DFT results

Hf₃AuCN [P3̄m1] by r2SCAN → heat of formation -1.2 eV atom⁻¹
Nb₃V₂Mo₃ [Immm] by r2SCAN (remark: metallic, and in good metals electrons carry most of the heat) → ratio of bulk to shear moduli (K/G) 2.83, speed of sound (longitudinal) 5.98 km/s, v_t 2.93 km/s, mean acoustic wave velocity 3.29 km/s, Debye temperature T_D 390 K, minimum lattice contribution to the thermal conductivity 1.0 W/mK
Ag₂PS₃ [P2₁/c] by r2SCAN → d_NN(P–S) 2.02 angstrom, d_NN(Ag–S) 2.48 angstrom
V₈Ga [Fmmm] by r2SCAN → Drude plasma frequency 2.55 eV, rms electron group velocity at E_F 1.81 ×10⁵ m/s, ρ_0λ product 15.4 ×10⁻¹⁶ Ω m², lowest plasma frequency ω_p 2.48 eV, Drude plasma energy (maximum over directions) 2.63 eV, best-axis ρλ 14.4 ×10⁻¹⁶ Ω m²